Compound & Space group & Case & Theory & Remark & Result & measured \\
\hline
In2Ga2Al3Sb7 & I-4m2 & - & PET-OMAD-S (machine-learned potential) & - & wavenumber of the lowest-lying optical phonon at the Brillouin zone centre (negative if imaginary) 32.20 cm⁻¹ & - \\
Ti$_2$NbVSi$_4$ & No. 47 & - & DFT-PBEsol & - & enthalpy of formation -0.51 eV per atom & - \\
Cs3AuTe & P63/mmc & - & HSE06@PBE & - & calculated VBM–CBM gap 2.71 eV & - \\
GeSi3O8 & C2 & at 4 GPa & SevenNet-l3i5 (machine-learned potential) & - & volume 12.9 Å3/atom & - \\
YInSc4Al2N8 & Cm & - & RPBE & doubtful: it includes the strain energy of another functional's geometry & enthalpy of formation -1.30 eV per atom & - \\
ZnHfF6 & Fm-3m & - & DFT-PBE & - & volume 16.8 Å3/atom & - \\
GeSiO4 & P21/c & +2.25% uniaxial strain along [001], other dimensions held & DFT-r2SCAN & - & hole effective mass m$_h$* harmonically averaged over directions 1.318 m_0; E$_{strained}$ − E$_{unstrained}$ 5.843 meV/atom; uniaxial stress σ (positive in tension) 10.37 GPa & - \\
thortveitite-type Sc$_2$Si$_2$O$_7$ & - & - & AM05 & - & calculated VBM–CBM gap 4.40 eV & - \\
ordered In$_{0.75}$Al$_{0.25}$P & No. 8 & - & DFT-r2SCAN & - & density 4.236 g/cm^3; average distance from each atom to its closest neighbor 2.458 Å; a 13.58 Å; unit cell dimension b 4.093 Å; c-axis lattice parameter 7.095 Å; lattice parameter β (conventional cell) 99.97 ° & - \\
Ba$_2$LaIrO$_6$ & No. 148 & (0001) plane strained biaxially by +2.4% & DFT-HSE06 & - & largest local spin magnetic moment μ$_{spin}$ 1.302 μB & - \\
rutile TiO$_2$ & No. 136 & - & MACE-MPA-0 (machine-learned potential) & - & wavenumber of the lowest-lying optical phonon at the Brillouin zone centre (negative if imaginary) -111.2 cm⁻¹ & - \\
Ga$_3$PAs$_2$ & No. 156 & - & GFN1-xTB (tight binding) & - & C$_{44}$ 27.28 GPa; Poisson's ratio ν$_H$ in the Hill approximation 0.289; Vickers hardness H$_V$ from an empirical formula 4.478 GPa; aggregate compressional wave velocity V$_P$ 4.665 km s⁻¹; S-wave velocity of the polycrystalline material 2.542 km s⁻¹; Debye temperature from elastic constants 294.6 K & - \\
Li$_3$GdCl$_6$ & No. 15 & - & PBE+U & - & volume 23.2 Å3/atom & - \\
Sc$_2$GaAlO$_6$ & No. 8 & (100) plane strained biaxially by +2.4% & DFT-PBEsol & - & m$_e$* 0.45 m_0 & - \\
Sn$_3$N$_4$ & No. 159 & - & HSE06@PBE & - & calculated VBM–CBM gap 1.44 eV & Sn3N4 (γ, spinel, Fd-3m): band gap 1.55 eV \\
Ge$_3$Sc$_2$Se$_3$Te$_3$ & No. 12 & at 1.5 GPa & DFT-r2SCAN & doubtful & hole effective mass m$_h$* harmonically averaged over directions 0.323 m_0 & - \\
LiScF4 & R-3m & - & BLYP & - & volume 11.7 Å3/atom & - \\
ordered In$_{0.75}$Ga$_{0.25}$Te & No. 8 & - & PBE+D3 & - & calculated minimum vertical band gap 0.154 eV & - \\
Sr$_6$CN$_2$S & No. 123 & - & DFT-PBEsol & - & volume 24.5 Å3/atom & - \\
K$_3$Na$_3$Cu$_6$As$_4$ & No. 8 & (001)-plane biaxial strain: -2.25%, cell clamped out of plane & DFT-PBEsol & doubtful & m$_e$* 0.28 m_0 & - \\
GeSc2Se2Te2 & C2 & C2 order & PET-OMAD-S (machine-learned potential) & - & volume 25.5 Å3/atom & - \\
Re$_2$Cr & No. 164 & - & MACE-MPA-0 (machine-learned potential) & without LO-TO splitting & highest optical phonon frequency at Γ 184 cm⁻¹ & - \\
YScAl$_4$N$_6$ & No. 8 & (001) plane strained biaxially by +0.75% & DFT-r2SCAN & - & volume 10.1 Å3/atom & - \\
ordered Ge$_{1.5}$Si$_{1.5}$N$_4$ & No. 174 & (0001)-plane biaxial strain: -3%, cell clamped out of plane & DFT-PBEsol & doubtful & hole effective mass m$_h$* harmonically averaged over directions 1.557 m_0 & - \\
Sc$_2$InN$_3$ & No. 164 & - & MACE-MPA-0 (machine-learned potential) & - & volume 12.0 Å3/atom & - \\
Ni3Au3Sn2 & Pm & - & DFT-PBE & - & mean bond length between the Au site and its 12 nearest neighbours 2.892 Å & - \\
P & - & 2D slab & DFT-PBEsol & - & electron affinity χ 4.22 eV & - \\
aluminum chloride & R$\bar{3}$ & at the lattice parameters of FeCl$_3$ & DFT-HSE06 & - & calculated VBM–CBM gap 6.28 eV & - \\
Nd$_2$Mo$_2$Fe$_{15}$ & No. 166 & - & DFT-PBE & - & volume 14.0 Å3/atom & - \\
MgCdZnTe$_3$ & No. 156 & (0001) plane strained biaxially by +0.5% & DFT-PBEsol & - & m$_e$* 0.09 m_0 & - \\
ordered CdSe$_{0.5}$S$_{0.5}$ & No. 31 & (001) plane strained biaxially by +0.5% & DFT-r2SCAN & doubtful & hole effective mass m$_h$* harmonically averaged over directions 0.307 m_0 & - \\
YScV$_2$O$_6$ & No. 164 & - & MACE-MPA-0 (machine-learned potential) & - & C$_{44}$ 73.31 GPa & - \\